Calculations on the perovskite compound LaAlO3 ((001) film at +2% biaxial strain, space group Imma, pseudocubic axes a ≤ b, single domain at 0 K and fixed strain) with PBEsol (remark: not checked against measurements) yield a lowest principal static permittivity of 24.7, a middle principal static permittivity of 28.0 and a highest principal static permittivity of 37.6.